Calculated properties

Q: What does DFT-r2SCAN give for TbGa3 (Pm-3m) (remark: metallic, and in good metals electrons carry most of the heat)?
A: The bulk/shear modulus ratio is 1.74, the longitudinal wave velocity is 4.05 km/s, the transverse speed of sound is 2.31 km/s, the average sound velocity is 2.57 km/s, the θ_D is 286 K and the κ_L,min is 0.67 W/m·K.

Task: estimate the r2SCAN+rVV10 result for KAg5Cl8 (P-1).
Answer: net spin moment 0.00 Bohr magnetons per atom

Q: What does r2SCAN shifted to the HSE06 gap give for La2ZnPdO6 (P21/c)?
A: The zero-frequency electronic refractive index is 2.46, the ε_inf is 6.05, the index of refraction at 589 nm is 2.62, the static electronic birefringence is 0.029, the birefringence Δn at 589 nm is 0.035 and the ν_d is 11.

Task: estimate the r2SCAN+rVV10 result for Tl3CeU2Se6 (C2/m).
Answer: Bader partial charge averaged over Tl sites 0.55 e, Bader partial charge averaged over Ce sites 1.75 e, Bader partial charge averaged over U sites 1.83 e and Bader partial charge averaged over Se sites -1.18 e